Q: What does PBEsol ΔSCF on r2SCAN geometries give for a substitutional Sb impurity adjacent to a substitutional In impurity in Ge (at the measured lattice, charge 0, atom: Sb with 3 Ge at 2.60 Å and 1 In at 2.74 Å, part of the defect) (remark: such values missed their lab check, which had only other elements; one k-point can split like atoms by about 0.3 eV)?
A: The core-level Sb 3d binding-energy shift (relative to Sb on Ge's site at charge +1) is -0.50 eV.

Task: estimate the r2SCAN ΔSCF result for B on Ge's site next to Sb on Si's site in zinc-blende SiGe [F-43m] (an ordered alloy, charge 0, atom: Sb with 1 B at 2.33 Å and 3 Ge at 2.64 Å, part of the defect) (remark: such values missed their lab check, which had only other elements; one k-point can split like atoms by about 0.3 eV).
Answer: core-level Sb 3d binding-energy shift (relative to Sb on Si's site at charge +1) -0.29 eV, initial-state part of the Sb 3d shift (relative to Sb on Si's site at charge +1) -0.30 eV and final-state (screening) part of the Sb 3d shift (relative to Sb on Si's site at charge +1) 0.01 eV

Q: What does HSE06 ΔSCF on r2SCAN geometries give for Sb on Ga's site in zinc-blende GaSb [F-43m] (charge 0, atom: Sb with 4 Sb at 2.90 to 2.93 Å, part of the defect) (remark: such values missed their lab check, which had only other elements; one k-point can split like atoms by about 0.3 eV)?
A: The core-level Sb 3d binding-energy shift (relative to the perfect crystal) is 0.34 eV.